Relaxed structures from a DFT study of a free-standing 2.29 nm thick (110) film of OsSi (Pm-3m); 11 atomic layers

They can include metastable forms, forms that only their symmetry keeps from distorting, and reference structures, such as a clean host or a free molecule. Many lattices were held, and may come from another functional.

A film (11 Os and 11 Si atoms), relaxed in PBEsol:
22
Lattice="2.9396 0 0 0 4.1573 0 0 0 35.8" pbc="T T F"
Si 1.47 0 7.428
Os 0 2.079 7.6
Si 1.47 2.079 9.543
Os 0 0 9.632
Si 1.47 0 11.647
Os 0 2.079 11.675
Si 1.47 2.079 13.727
Os 0 0 13.753
Si 1.47 0 15.813
Os 0 2.079 15.824
Os 0 0 17.9
Si 1.47 2.079 17.9
Si 1.47 0 19.987
Os 0 2.079 19.976
Os 0 0 22.047
Si 1.47 2.079 22.073
Os 0 2.079 24.125
Si 1.47 0 24.153
Os 0 0 26.168
Si 1.47 2.079 26.257
Os 0 2.079 28.2
Si 1.47 0 28.372

A film (11 Os and 11 Si atoms), relaxed in r2SCAN:
22
Lattice="2.9396 0 0 0 4.1573 0 0 0 35.8" pbc="T T F"
Si 1.47 0 7.445
Os 0 2.079 7.59
Si 1.47 2.079 9.539
Os 0 0 9.63
Si 1.47 0 11.649
Os 0 2.079 11.674
Si 1.47 2.079 13.727
Os 0 0 13.753
Si 1.47 0 15.815
Os 0 2.079 15.825
Os 0 0 17.9
Si 1.47 2.079 17.9
Si 1.47 0 19.985
Os 0 2.079 19.975
Os 0 0 22.047
Si 1.47 2.079 22.073
Os 0 2.079 24.126
Si 1.47 0 24.151
Os 0 0 26.17
Si 1.47 2.079 26.261
Os 0 2.079 28.21
Si 1.47 0 28.355
